Simulation summary

Q: What does ωB97M-V/SMD//B3LYP-D4 give for the aqueous oxidation of the Si-Si bond of Si(OSiH3)(SiH3)(OH)-SiH3 (a cluster model of silicon with oxygen) by peracetic acid (3 further explicit waters, etchant at 1 mol/L, multistep oxidation) (remark: this method missed its lab check)?
A: The electronic energy change on forming the intermediate adduct from the isolated reactants is -8.9 kJ/mol and the electronic energy of the second transition state relative to the separated reactants (Si-O forms, Si-Si breaks and O-O breaks) is 13.4 kJ/mol.